Computed values

| Compound | Space group | Case | Functional | Remark | Result |
|---|---|---|---|---|---|
| Fe₅CoNi | Cm | -4.5% biaxial strain in the (100) plane, other dimensions held | PET-OMat-S (machine-learned potential) | - | strain-induced change in total energy 47.43 meV per atom; average of the two in-plane principal stresses (tension taken as positive) -9.943 GPa |
| Ba₂HgSbBi | Cmc2₁ | +1.5% biaxial strain in the (001) plane | GGA-PBEsol | - | strain-induced change in total energy 2.619 meV per atom; average of the two in-plane principal stresses (tension taken as positive) 0.770 GPa |
| Ti3Al | P63/mmc | -2.4% biaxial strain in the (10-10) plane | r²SCAN-L | - | strain-induced change in total energy 15.61 meV per atom; average of the two in-plane principal stresses (tension taken as positive) -5.795 GPa |
| Mo₃WTe₈ | Imm2 | -2.4% uniaxial strain along [100] | DFT-LDA | - | strain-induced change in total energy 6.285 meV per atom; uniaxial stress σ (positive in tension) -3.548 GPa |
| InAl5P2As4 | P3m1 | -1.5% biaxial strain in the (0001) plane, other dimensions held | GFN1-xTB (tight binding) | - | strain-induced change in total energy 4.714 meV per atom; average of the two in-plane principal stresses (tension taken as positive) -2.395 GPa |
| AuAl₈ | I4/mmm | +1.5% biaxial strain in the (100) plane, other dimensions held | MACE-MPA-0 (machine-learned potential) | - | strain-induced change in total energy 4.011 meV per atom; average of the two in-plane principal stresses (tension taken as positive) 2.525 GPa |
| Pd6AuCu | P4/mmm | -2.4% uniaxial strain along [001] | GGA-PBEsol | - | strain-induced change in total energy 2.682 meV per atom; uniaxial stress σ (positive in tension) -2.240 GPa |
| Co5Pd4Ni | P3m1 | +1% uniaxial strain along [1-100] | EAM (force field) | - | strain-induced change in total energy 0.644 meV per atom; uniaxial stress σ (positive in tension) 1.605 GPa |
| Co₃Pd₅ | P4/mmm | +1.5% biaxial strain in the (001) plane | DFT-LDA | - | strain-induced change in total energy 4.853 meV per atom; average of the two in-plane principal stresses (tension taken as positive) 3.671 GPa |
| Y3Sc3Al2N8 | R3m | +0.75% uniaxial strain along [1-100] | GGA-PBEsol | - | strain-induced change in total energy 0.573 meV per atom; uniaxial stress σ (positive in tension) 2.092 GPa |
| HgZnSe₂ | Cm | +1.5% uniaxial strain along [11-20], other dimensions held | GGA-PBEsol | - | strain-induced change in total energy 1.349 meV per atom; uniaxial stress σ (positive in tension) 1.223 GPa |
| stannite Cu₂HgSnSe₄ | - | +2% biaxial strain in the (001) plane | r²SCAN | - | strain-induced change in total energy 3.405 meV per atom; average of the two in-plane principal stresses (tension taken as positive) 1.134 GPa |
| In₄BAs₃Sb₂ | R3m | +1.5% biaxial strain in the (11-20) plane | PET-OMat-S (machine-learned potential) | - | strain-induced change in total energy 3.783 meV per atom; average of the two in-plane principal stresses (tension taken as positive) 1.384 GPa |
| Rb₂LiAuH₆ | I4/mmm | +0.5% uniaxial strain along [100] | GGA-PBEsol | - | strain-induced change in total energy 0.010 meV per atom; uniaxial stress σ (positive in tension) 0.142 GPa |
| gray As | - | +2.4% biaxial strain in the (0001) plane | r²SCAN+D3(BJ) | - | strain-induced change in total energy 11.21 meV per atom; average of the two in-plane principal stresses (tension taken as positive) 3.446 GPa |
| skutterudite LaOs₄As₁₂ | - | -2.4% uniaxial strain along [111] | PET-OMat-S (machine-learned potential) | - | strain-induced change in total energy 6.786 meV per atom; uniaxial stress σ (positive in tension) -4.845 GPa |
| Y2Ga2Se | R-3m | +1.5% biaxial strain in the (0001) plane | PET-MAD-S 1.6 (machine-learned potential) | - | strain-induced change in total energy 4.845 meV per atom; average of the two in-plane principal stresses (tension taken as positive) 2.192 GPa |
| Nb2Re2S7Te | Pm | +1.5% uniaxial strain along [010] | rVV10 | - | strain-induced change in total energy 2.285 meV per atom; uniaxial stress σ (positive in tension) 2.404 GPa |
| Nb₆InGa | Pm-3 | +1.2% uniaxial strain along [111] | PET-OMAD-S (machine-learned potential) | - | strain-induced change in total energy 0.681 meV per atom; uniaxial stress σ (positive in tension) 0.983 GPa |
| CS2 | P42/mnm | +2.25% biaxial strain in the (001) plane, other dimensions held | vdW-DF | - | strain-induced change in total energy 1.609 meV per atom; average of the two in-plane principal stresses (tension taken as positive) 0.384 GPa |
| IrN2 | P21/c | -1.5% biaxial strain in the (100) plane | GGA-PBEsol | doubtful: two programs disagree under PBEsol | strain-induced change in total energy 13.03 meV per atom |
| pyrite-type SiN₂ | - | -1.2% biaxial strain in the (001) plane | GFN1-xTB (tight binding) | - | strain-induced change in total energy 5.339 meV per atom; average of the two in-plane principal stresses (tension taken as positive) -9.505 GPa |
| NbW₄Mo₅ | P4/mmm | +2% uniaxial strain along [001], other dimensions held | r²SCAN | doubtful | strain-induced change in total energy 9.703 meV per atom |
| Sb₄Te₃ | R-3m | -4.5% uniaxial strain along [11-20] | N12 | - | strain-induced change in total energy 9.875 meV per atom; uniaxial stress σ (positive in tension) -2.167 GPa |
| BaRh₃Zn₂ | P6/mmm | -1.2% biaxial strain in the (0001) plane | GGA-PBEsol | - | strain-induced change in total energy 3.852 meV per atom; average of the two in-plane principal stresses (tension taken as positive) -2.658 GPa |
| Ba₂LaTaO₆ | R-3 | -1.5% biaxial strain in the (11-20) plane, other dimensions held | SevenNet-l3i5 (machine-learned potential) | doubtful: the cells may differ in a second way, such as a distortion that only some of them made, so their differences needn't come from the stated change | strain-induced change in total energy 5.777 meV per atom; average of the two in-plane principal stresses (tension taken as positive) -3.980 GPa |
| Ti2I5Br | Amm2 | +3% biaxial strain in the (001) plane, other dimensions held | r²SCAN+D3(BJ) | doubtful: two programs disagree under rev-vdW-DF2 | strain-induced change in total energy 7.721 meV per atom |
| stannite-type Cu₂HgSnS₄ | - | -2% biaxial strain in the (001) plane | r²SCAN-L | - | strain-induced change in total energy 3.499 meV per atom; average of the two in-plane principal stresses (tension taken as positive) -1.391 GPa |
| Hf₃NbO₈ | Cmmm | -1% uniaxial strain along [001] | GGA-PBEsol | - | strain-induced change in total energy 0.669 meV per atom; uniaxial stress σ (positive in tension) -1.958 GPa |
| TiMo₂Si₃Ge₃ | C2 | +2.4% uniaxial strain along [010] | PET-OMAD-S (machine-learned potential) | - | strain-induced change in total energy 6.405 meV per atom; uniaxial stress σ (positive in tension) 5.838 GPa |
| AuCuZn2 | Pmmn | -2.4% biaxial strain in the (001) plane | PET-OMat-S (machine-learned potential) | - | strain-induced change in total energy 5.880 meV per atom; average of the two in-plane principal stresses (tension taken as positive) -2.793 GPa |
| LiBGeO₄ | I-4 | +0.5% biaxial strain in the (110) plane | GGA-PBEsol | - | strain-induced change in total energy 0.167 meV per atom; average of the two in-plane principal stresses (tension taken as positive) 0.922 GPa |